DFT results

1. Ga3AlAs3Sb (space group Amm2), Al-site Pb, substituted fraction x = 1/4: DFT-LDA (remark: doubtful: it includes the strain energy of another functional's geometry) energy of substitution 1.56 eV
2. CoCO3 (space group R-3c), Ni substituting for Co, 1 in 8: DFT (PBE) energy of substitution -0.08 eV
3. GaVC2 (space group R3m), vanadium-site W, substituted fraction x = 1/7: vdW-DF-cx (remark: doubtful: it includes the strain energy of another functional's geometry) energy of substitution 0.45 eV
4. cubic ReO3 (space group Pm-3m), Cl substituting for O, 1 in 24: SevenNet-0 (machine-learned potential) energy of substitution 2.34 eV
5. HfTi4N5 (space group R-3m), N-site O (site 2 of 3), substituted fraction x = 1/20: DFT (PBEsol) energy of substitution -1.53 eV
6. Ge3Sn3N8 (space group R-3m), Sn-site Bi, substituted fraction x = 1/6: r2SCAN meta-GGA energy of substitution 3.51 eV
7. MgTiTa2O8 (space group P2), Ta-site Ru (6-fold site), substituted fraction x = 1/4: r2SCAN meta-GGA (remark: doubtful: it includes the strain energy of another functional's geometry) energy of substitution 7.54 eV
8. D022 VAl3 (space group I4/mmm), Ge substituting for Al (site 2 of 2), 1 in 27: optB88-vdW (remark: doubtful: it includes the strain energy of another functional's geometry) energy of substitution 0.72 eV
9. InGaPAs (space group R3m), Zn substituting for Ga, 1 in 7: DFT (PBEsol) energy of substitution 0.42 eV
10. TlPF6 (space group R-3m), K substituting for Tl, 1 in 4: rev-vdW-DF2 (remark: doubtful: it includes the strain energy of another functional's geometry) energy of substitution -2.35 eV
11. Ti2InN MAX phase, N-site C, substituted fraction x = 1/8: DFT (PBEsol) energy of substitution 1.71 eV
12. Ba2TiSnO6 (space group Fm-3m), Sn-site Bi, substituted fraction x = 1/4: SCAN (remark: doubtful: it includes the strain energy of another functional's geometry) energy of substitution 3.55 eV